Computed values

HSE03 run on NaCl-type SrSe finished: theoretical VBM–CBM gap = 2.83 eV [experiment: band gap 3.81 eV (NaCl structure, 2 K, indirect, X-Gamma)]
DFT-r2SCAN run on rock-salt BaTe finished: theoretical VBM–CBM gap = 1.95 eV
WC run on ScGa2Al3N6 (P3m1, no. 156) finished: theoretical VBM–CBM gap = 2.76 eV
optB88-vdW run on NbW2MoSe8 (Imm2, no. 44) finished: theoretical VBM–CBM gap = 0.00 eV
DFT (LDA) run on SiIn (Pm-3m, no. 221) finished: theoretical VBM–CBM gap = 0.00 eV
DFT-PBEsol run on ordered Mg0.25Cd0.5Zn0.25S (P3m1, no. 156) finished: theoretical VBM–CBM gap = 1.36 eV
r²SCAN+rVV10 run on ordered CdSn0.5Si0.5N2 (Pc, no. 7), shear strain of +1.5% between the [010] and [001] directions finished: theoretical VBM–CBM gap = 0.90 eV
HSE06@PBE run on SiC (P63mc, no. 186) finished: theoretical VBM–CBM gap = 2.91 eV [experiment: SiC (3C): band gap 2.3 eV (indirect; same value listed for 0 K and room temperature)]
DFT-PBEsol run on pyrargyrite Ag3SbS3, at 1 GPa finished: theoretical VBM–CBM gap = 0.64 eV [experiment: Ag3SbS3 (R3c) at ambient pressure: band gap 1.9 eV (approximate)]
PW91 run on ordered Ca0.5Ba0.5ZrO3 (P4/mmm, no. 123), lattice parameters set to CaPbZr2O6 values finished: theoretical VBM–CBM gap = 3.17 eV
DFT-r2SCAN run on BTiN2Cl (I-4m2, no. 119), lattice parameters set to BZrN2Cl values finished: theoretical VBM–CBM gap = 1.26 eV
HSE06@PBE run on ZnPdO2 (Pmna, no. 53), biaxial ε_∥ = +1%, (010) plane finished: theoretical VBM–CBM gap = 2.67 eV
DFT-HSE06 run on ordered Ge0.25Si0.75O2 (C2/m, no. 12), under biaxial strain of +2.25% in the (010) plane, other dimensions fixed finished: theoretical VBM–CBM gap = 5.12 eV
DFT-PBEsol run on RuNiAl2 (P4/mmm, no. 123), shear strain of +4.5% between the [100] and [001] directions finished: theoretical VBM–CBM gap = 0.00 eV
HSE06@PBE run on rhombohedral CsGeCl3 (R3m, no. 160) finished: theoretical VBM–CBM gap = 2.78 eV
DFT-r2SCAN run on hexagonal ReB2 (P63/mmc), at 4 GPa finished: theoretical VBM–CBM gap = 0.00 eV